## SiO₂(101) (α-cristobalite, 4.9 single silanols/nm²), band of the bend of OH bonded to Si (mixed with the Si-O stretch of OH bonded to Si; motion of the slab's own bonds; 2 modes per cell) at the reacting site before the step O-H* + HfI4 → O-HfI3* + HI, 1.6 nm² per periodic cell
rev-vdW-DF2 results
remark: not checked against measurements
out-of-plane IR intensity per cell: 21 km/mol